Crystal & Method & Remark & Thermodynamic energy threshold E_thr at 0 K [eV] \\
\hline
electron-induced dipolar dissociation of gaseous MoFCl3 into F⁻ and MoCl3⁺ & r²SCAN-D4//ωB97X-D3(BJ) & not checked against measurements & 10.35 \\
the gas-phase ion-pair formation e⁻ + RuHCl → RuCl⁺ + H⁻ + e⁻ & r²SCAN-D4//ωB97X-D3(BJ) & not checked against measurements; a ground state's spin is unsure & 9.95 \\